When FeGe₃ (P-1) is calculated with r2SCAN meta-GGA, the magnetic moment is 0.00 μB/atom.
When Na₇EuBe₈SiO₄(AsO₄)₇ (I-4) is calculated with r2SCAN meta-GGA (remark: the magnetic order is undecided), the magnetic moment is 0.12 μB/atom.
We ran r2SCAN+rVV10 on Pt₂B (Cmcm) and found that its magnetic moment is 0.00 μB/atom.
We ran r2SCAN+rVV10 on ordered Sr₀.₅Ca₀.₅Se (R-3m) and found that its magnetic moment is 0.00 μB/atom.